Calculated properties

| crystal | space group | theory | volume [Å³/atom] |
|---|---|---|---|
| La₂Th₄O₁₁ | Cm, monoclinic | r2SCAN | 16.0 |